Calculated properties

F* on hcp Ru(10-10), one adsorbate per cell, termination with d₁₂ = 0.78 Å as cut, surface area per cell 92 Å² by LAK + Boltzmann transport (remark: the same calculation in r2SCAN missed its lab check) => complement of the specularity parameter, 1 - p (0 for specular scattering) 0.605, ⟨Δρ·d⟩ per surface, average over current directions, thick film 4.09 μΩ cm nm, surface-scattering contribution to the resistivity–thickness product per surface, thick-film limit, current along [1-210] 4.96 μΩ cm nm, surface-scattering contribution to the resistivity–thickness product per surface, thick-film limit, current along [0001] 3.22 μΩ cm nm, non-specular (diffuse) scattering cross section per defect 13.7 Å², increase in ρt over the clean surface, normalized to 1 defect per nm² 0.93 μΩ cm nm
Si-terminated fluorite CoSi2(111) roughened by 0.25 monolayer of its own atoms on random lattice sites, mean of 2 samples, cut with its top layer 0.77 Å above the next (Co) layer, 147 Å² surface cell by PBEsol + Boltzmann transport (remark: the same calculation in r2SCAN missed its lab check on pure metals) => complement of the specularity parameter, 1 - p (0 for specular scattering) 0.821, surface-scattering contribution to the resistivity–thickness product per surface, thick-film limit 15.26 μΩ cm nm
face-centred cubic iridium (111) with 12.7 × 10¹⁸ oxygen atoms per m², deposited randomly and annealed, averaged over 2 independent structures, in-plane cell area 102 Å² by PBEsol+SOC + Boltzmann transport (remark: the same calculation in r2SCAN missed its lab check; some of the deposited atoms didn't stay) => complement of the specularity parameter, 1 - p (0 for specular scattering) 0.896, surface-scattering contribution to the resistivity–thickness product per surface, thick-film limit 5.58 μΩ cm nm
bcc Mo(100) roughened by a half-monolayer strip of its own atoms between two straight steps, step-to-step spacing L ≈ 12.6 Å, 79 Å² periodic surface cell by LAK + Boltzmann transport (remark: the same calculation in r2SCAN missed its lab check; the bare face reconstructs in a wider cell) => complement of the specularity parameter, 1 - p (0 for specular scattering) 0.791, ⟨Δρ·d⟩ per surface, average over current directions, thick film 10.64 μΩ cm nm, surface-induced resistivity increment times thickness, Δρ_s·d, per surface (thick film, step-parallel transport along [001]) 10.35 μΩ cm nm, product of film thickness and extra resistivity from each surface of a thick film, in the [010] direction across the step edges 10.93 μΩ cm nm
bare, step-free MnP-type IrSi(001) surface with Si as the terminating layer, as-cut spacing of 0.89 Å from the top layer to the (Ir) layer below, primitive surface cell by PBEsol+SOC + Boltzmann transport (remark: the same calculation in r2SCAN missed its lab check on pure metals) => complement of the specularity parameter, 1 - p (0 for specular scattering) 0.589, ⟨Δρ·d⟩ per surface, average over current directions, thick film 43.74 μΩ cm nm, surface-scattering contribution to the resistivity–thickness product per surface, thick-film limit, current along [010] 0.15 μΩ cm nm, surface-scattering contribution to the resistivity–thickness product per surface, thick-film limit, current along [100] 87.37 μΩ cm nm, surface diffuseness 1 − p of the unrelaxed structure (0 = fully specular) 0.451, Δρ·d per surface, thick-film limit, p = 0 74.23 μΩ cm nm
C-covered NiAl(110) (CsCl structure type), 7.5 C atoms nm⁻², random deposition followed by annealing, averaged over 2 independent structures, in-plane cell area 93 Å² by r2SCAN + Boltzmann transport (remark: this method missed its lab check on pure metals) => complement of the specularity parameter, 1 - p (0 for specular scattering) 1.065, ⟨Δρ·d⟩ per surface, average over current directions, thick film 14.75 μΩ cm nm, surface-scattering contribution to the resistivity–thickness product per surface, thick-film limit, current along [001] 10.02 μΩ cm nm, surface-scattering contribution to the resistivity–thickness product per surface, thick-film limit, current along [1-10] 19.50 μΩ cm nm
Ru-terminated CsCl-type RuAl(111) with a flat, clean surface, primitive surface cell by LAK + Boltzmann transport (remark: the same calculation in r2SCAN missed its lab check on pure metals; a lower electronic state was found but not used) => complement of the specularity parameter, 1 - p (0 for specular scattering) 0.784, surface-scattering contribution to the resistivity–thickness product per surface, thick-film limit 9.22 μΩ cm nm, surface diffuseness 1 − p of the unrelaxed structure (0 = fully specular) 0.764, Δρ·d per surface, thick-film limit, p = 0 11.76 μΩ cm nm
Ni-terminated fluorite NiSi2(100) with a flat, clean surface, primitive surface mesh by LAK + Boltzmann transport (remark: the same calculation in r2SCAN missed its lab check on pure metals) => complement of the specularity parameter, 1 - p (0 for specular scattering) 0.105, surface-scattering contribution to the resistivity–thickness product per surface, thick-film limit 2.22 μΩ cm nm, surface diffuseness 1 − p of the unrelaxed structure (0 = fully specular) 0.225, Δρ·d per surface, thick-film limit, p = 0 21.13 μΩ cm nm